{"compound": "HgZnSe2", "space_group": "P3m1", "method": "hybrid DFT (HSE06)", "theoretical smallest direct gap [eV]": 0.621}
{"compound": "CsKTeCl6", "space_group": "F-43m", "system": "+4.5% biaxial strain in the (111) plane", "method": "DFT (PBE)", "remark": "doubtful", "mean electron effective mass [electron masses]": 0.77}
{"compound": "BiCuSeO", "space_group": "P4/nmm, no. 129", "system": "16 GPa", "method": "B3LYP", "theoretical smallest direct gap [eV]": 2.355}
{"compound": "CuAu-I AlInAs₂", "method": "DFT (PBE)", "hole mass (harmonic mean over directions) [m_e]": 0.122}
{"compound": "Cd₂AsBr", "space_group": "R3m, no. 160", "system": "at the lattice parameters of Hg₂AsBr", "method": "DFT (PBE)", "theoretical band gap [eV]": 0.00}
{"compound": "fluorite-type AuGa₂", "method": "DFT (PBEsol)", "density of states within about 0.2 eV of the Fermi level [states/eV per atom]": 0.308, "mean Fermi velocity [10⁵ m/s]": 11.17, "shear modulus (Hill average) [GPa]": 18.73, "Young's modulus (Hill average) [GPa]": 52.41, "elastic constant C11 [GPa]": 102.0, "elastic constant C12 [GPa]": 79.03}
{"compound": "AlTaCo₆", "space_group": "P4/mmm, no. 123", "method": "EAM (force field)", "elastic constant C44 [GPa]": 80.54, "Poisson's ratio (Hill average)": 0.344, "longitudinal speed of sound in a polycrystal [km/s]": 5.119, "transverse speed of sound in a polycrystal [km/s]": 2.498, "elastic Debye temperature [K]": 360.9}
{"compound": "Tl₃NbS₂Se₂", "space_group": "Fmm2, no. 42", "method": "PET-MAD-S 1.6 (machine-learned potential)", "lowest optical phonon at the zone centre (negative if imaginary) [cm⁻¹]": 25.99}